First-principles data

[r²SCAN] D019 WIr3: N(E) within ~0.4 eV of EF = 0.550 states/eV per atom
[r²SCAN] Mn3TeO8 in C2/m, neutral O vacancy defect (site 1 of 3), 36 atoms/cell (remark: not the ground state): N(E) within ~0.4 eV of EF = 0.129 states/eV per atom, spin polarization near the Fermi level = 93.04 %, total magnetic moment per cell = 35 μ_B, largest on-site spin moment = 3.701 μ_B
[LDA] NbPd9Ag2 in P4/mmm, Cd on the Ag site, 1-in-4 replacement: N(E) within ~0.4 eV of EF = 0.855 states/eV per atom
[LDA] MgAg2In in Fm-3m: N(E) within ~0.4 eV of EF = 0.245 states/eV per atom
[WC] Au12Ge in Im-3, Cu substituting for Au, 1 in 24: N(E) within ~0.4 eV of EF = 0.353 states/eV per atom
[OFR2] Pd6Sb2P in P31m, neutral Sb-on-Pd antisite (12-fold site), 27-atom cell: N(E) within ~0.4 eV of EF = 0.439 states/eV per atom
[r²SCAN] LaPtAlSi2 in I4mm, neutral Al-on-La antisite, 45-atom cell: N(E) within ~0.4 eV of EF = 0.334 states/eV per atom
[LDA] TiNb2WAl12 in Cmm2, neutral Al vacancy defect (next to 8 Al, 3 Nb and 1 W), 48 atoms/cell: N(E) within ~0.4 eV of EF = 0.291 states/eV per atom
[TASK] NaBa2Ta3O9 in P-3m1: N(E) within ~0.4 eV of EF = 0.191 states/eV per atom
[MS-B86bl] FeGa4 in Im-3m, neutral antisite Fe on the Ga sublattice, 25 atoms/cell: N(E) within ~0.4 eV of EF = 0.429 states/eV per atom, spin polarization near the Fermi level = 29.01 %, total magnetic moment per cell = 7.601 μ_B, largest on-site spin moment = 2.012 μ_B
[HSE03] WMo8Pt3 in P2/m: N(E) within ~0.4 eV of EF = 0.703 states/eV per atom
[r²SCAN] Sr4Ag in R-3m: N(E) within ~0.4 eV of EF = 1.016 states/eV per atom